Q: What does r2SCAN-D4//PBE0-D3(BJ) give for the gas-phase reaction CrCp2 + H2O → CrCp(OH) + CpH (remark: not checked against measurements; a ground state's spin is unsure)?
A: The reaction enthalpy change, ΔH_rxn (298 K) is 110.9 kJ mol⁻¹.

Q: What does transition-state theory on HSE06-D3(BJ)//r2SCAN+rVV10 give for bis(cyclopentadienyl)cobalt adsorbed on a full inhibitor layer of acetic acid (bound by AcOH + OH* → C2H3O2* + H2O; 3.4 per nm²) on amorphous SiO2 surface with an OH density of 4.1 nm⁻² (supercell area of 1.45 nm²) (remark: not checked against measurements; one patch of a glass that a learned potential made; the slab has a lower form; with estimated vibrations)?
A: The Arrhenius activation energy E_a,des for desorption of the intact molecule, T = 250 °C is 0.53 eV, the log10 of the molecular desorption rate constant in s⁻¹ at 150 °C is 9.9, the log10 of the molecular desorption rate constant in s⁻¹ at 250 °C is 11.1 and the log10 of the molecular desorption rate constant in s⁻¹ at 350 °C is 11.9.